Compound  System  Method  Remark  Result
α-cristobalite SiO2(101) surface with a coverage of 4.9 F/nm²  etch step (*O)SiF3 + COF2(g) → *OCOF + SiF4(g) (COF2 breaking the last Si-O back bond; once the site has reacted with 2 HF), 1.63 nm² surface cell  r2SCAN+rVV10  -  calculated energy gap Eg of the thin slab with its surface states prior to the reaction 6.90 eV; calculated thin-slab E_gap incl. surface states after reaction and desorption of any volatile product 6.33 eV
amorphous Si3N4 slab bearing 4.3 NH2 and 4.3 NH per square nanometer of surface  etch step (*N)2(*NH)Si(NH2) + HF(g) + HF(g) → (*N)2SiF(NH2)···*NH2 + HF(g) (HF adding across the Si-N back bond (to *NH), with a second HF as the proton's relay), at the Si that starts bonded to N at 1.71, N at 1.71, N at 1.81 and N at 1.85 Å, 1.16 nm² cell  HSE06-D3(BJ)//r2SCAN+rVV10  one patch of a glass that a learned potential made; one site of one small amorphous model; the surface is metastable, as it has a lower form  calculated energy gap Eg of the thin slab with its surface states prior to the reaction 4.34 eV; highest occupied orbital energy of the initial slab on the absolute vacuum scale -5.17 eV; vacuum-aligned LUMO level of the starting slab -0.83 eV
H-terminated Ge(111) (one H per surface Ge atom)  etch step (*Ge)3GeH + HF(g) → (*Ge)3GeF + H2(g) (HF replacing H), 1.25 nm² surface cell  HSE06-D3(BJ)//r2SCAN+rVV10  its k-points omit Γ, so the gap may be too wide  calculated energy gap Eg of the thin slab with its surface states prior to the reaction 1.82 eV; highest occupied orbital energy of the initial slab on the absolute vacuum scale -4.88 eV; vacuum-aligned LUMO level of the starting slab -3.06 eV; calculated band gap of the thin slab at the transition state, including surface states 1.81 eV; calculated thin-slab E_gap incl. surface states after reaction and desorption of any volatile product 1.81 eV; highest occupied eigenvalue of the reacted slab, referenced to the vacuum level, with no gas-phase products present -5.17 eV
Si0.5Ge0.5(100)-(2×1), with one F on each dimer atom  etch step (*Si)SiF3 + HF(g) → *SiH + SiF4(g) (HF breaking the last Si-Si back bond; once the site has reacted with 2 F2), at the Si that starts bonded to F at 1.56, F at 1.58, F at 1.59 and Si at 2.34 Å, whose 2.34 Å bond breaks, 1.22 nm² cell  HSE06-D3(BJ)//r2SCAN+rVV10  its k-points omit Γ, so the gap may be too wide; one random arrangement of the alloy  calculated energy gap Eg of the thin slab with its surface states prior to the reaction 2.07 eV; highest occupied orbital energy of the initial slab on the absolute vacuum scale -7.51 eV; vacuum-aligned LUMO level of the starting slab -5.44 eV
Si(100)-(2×1), with one H on each dimer atom  etch step (*Si)2(*SiH)SiF + HF(g) + H2O(g) → (*Si)2SiF2 + *SiH2 + H2O(g) (HF breaking the Si-Si dimer bond, with H2O as the proton's relay; doped with P; P in place of a subsurface Si, two bonds from the site), 1.18 nm² cell  r2SCAN+rVV10  a state is metallic, and so sensitive to the k-mesh; its k-points omit Γ, so the gap may be too wide  calculated energy gap Eg of the thin slab with its surface states prior to the reaction 0.00 eV
amorphous Si2N2O with 1.7 NH2, 3.4 OH and 3.4 NH per nm²  etch step (*NH)2(*O)Si(OH) + HF(g) → (*NH)2SiF(OH) + *OH (HF breaking the Si-O back bond, with a neighbouring group of the surface as the proton's relay), at the Si that starts bonded to O at 1.62, O at 1.66, N at 1.70 and N at 1.73 Å, whose 1.66 Å bond breaks, 1.18 nm² cell  HSE06-D3(BJ)//r2SCAN+rVV10  one patch of a glass that a learned potential made; one site of one small amorphous model; the saddle covers only a later part of the step; the surface is metastable, as it has a lower form  calculated band gap of the thin slab at the transition state, including surface states 5.13 eV
(0001) surface of AlN with 3/4 of the first-layer aluminum atoms bonded to OH and 1/4 to H2O  etch step *Al + *OH + HF(g) + NH3(g) → *Al-F + H2O(g) + NH3(g) (HF turning OH into H2O, with NH3 as the proton's relay), 1.00 nm² surface cell  HSE06-D3(BJ)//r2SCAN+rVV10  one edge is a state of the slab's back; the polar slab has an unscreened field; the surface is metastable, as it has a lower form  calculated energy gap Eg of the thin slab with its surface states prior to the reaction 4.01 eV; highest occupied orbital energy of the initial slab on the absolute vacuum scale -7.56 eV; vacuum-aligned LUMO level of the starting slab -3.55 eV
bare GaN(10-10) slab  etch step COF2(g) → COF (on 1 Ga and 1 N) + F (on 1 Ga) (COF2 breaking its C-F bond), 0.99 nm² surface cell  HSE06-D3(BJ)//r2SCAN+rVV10  the saddle covers only a later part of the step  calculated band gap of the thin slab at the transition state, including surface states 2.74 eV
H-terminated Si(001)-(2×1) under −1.5% biaxial strain  neutral Sn atom on Si's site, 2.29 nm² supercell  HSE06-D3(BJ)//r2SCAN+rVV10  its k-points omit Γ, so the gap may be too wide  calculated gap of the thin slab with its surface states (with Sn in the top atomic layer) 1.71 eV; highest occupied level of the slab (with Sn in the top atomic layer, relative to vacuum) -5.22 eV; lowest unoccupied level of the slab (with Sn in the top atomic layer, relative to vacuum) -3.51 eV; calculated gap of the thin slab with its surface states (with Sn in the second atomic layer) 1.71 eV; highest occupied level of the slab (with Sn in the second atomic layer, relative to vacuum) -5.21 eV; lowest unoccupied level of the slab (with Sn in the second atomic layer, relative to vacuum) -3.50 eV
pristine α-Al2O3(0001)  etch step *OH + *OH → *O + H2O(g) (H2O forming from OH and a neighbouring OH; once the site has reacted with 2 HBr), 1.37 nm² surface cell  HSE06-D3(BJ)//r2SCAN+rVV10  -  calculated band gap of the thin slab at the transition state, including surface states 4.99 eV; calculated thin-slab E_gap incl. surface states after reaction and desorption of any volatile product 4.77 eV; highest occupied eigenvalue of the reacted slab, referenced to the vacuum level, with no gas-phase products present -7.35 eV; vacuum-referenced energy of the slab's lowest unoccupied state after reaction and desorption of any volatile product -2.58 eV
clean Si(001)-2×1, calculated in a cell of four dimers  neutral C atom on Si's site, 1.18 nm² cell  HSE06-D3(BJ)//r2SCAN+rVV10  its k-points omit Γ, so the gap may be too wide  calculated gap of the thin slab with its surface states (with C in the third atomic layer (under a dimer row)) 0.77 eV; highest occupied level of the slab (with C in the third atomic layer (under a dimer row), relative to vacuum) -5.45 eV; lowest unoccupied level of the slab (with C in the third atomic layer (under a dimer row), relative to vacuum) -4.68 eV; calculated gap of the thin slab with its surface states (with C in the fourth atomic layer (between the dimer rows)) 0.71 eV; highest occupied level of the slab (with C in the fourth atomic layer (between the dimer rows), relative to vacuum) -5.46 eV; lowest unoccupied level of the slab (with C in the fourth atomic layer (between the dimer rows), relative to vacuum) -4.75 eV
adsorbate-free monoclinic ZrO2(001)  etch step HF(g) → F (on 1 Zr) + H (on 1 O) (HF splitting its H-F bond, starting over Zr and O), 1.07 nm² surface cell  r2SCAN+rVV10  the surface is metastable, as it has a lower form  calculated energy gap Eg of the thin slab with its surface states prior to the reaction 3.98 eV; calculated E_gap (thin slab, incl. surface states, products adsorbed) 3.95 eV